Compound & Case & Method & Remark & Absolute height of the 1st of 4 peaks in the oxygen K-edge absorption spectrum [Mb] & Peak absorption cross section at the oxygen K edge (2nd peak out of 4) [Mb] & O K-edge absorption cross section at the 3rd of 4 peaks [Mb] & O K-edge XAS peak cross-section (peak 4 of 4) [Mb] \\
\hline
amorphous InGaZnO$_4$ quenched at 270 K/ps & O atom (of a hydroxyl; neighbours Ga at 1.92 Å (which has 4 O), Zn at 2.17 Å (4 O), In at 2.19 Å (6 O); H at 0.989 Å; 0.99 Å from the defect) at interstitial H (charge +1; as a hydroxyl; nearest metals Ga at 2.4 Å, Zn at 2.6 Å, Ga at 2.6 Å, In at 2.7 Å and In at 2.7 Å), 1 eV broadening, energy scale calibrated to ZnO's measured peak & LAK with a full core hole on r2SCAN geometries & not checked against measurements; a learned potential made the glass & 1.09 & 1.05 & 0.96 & 0.96 \\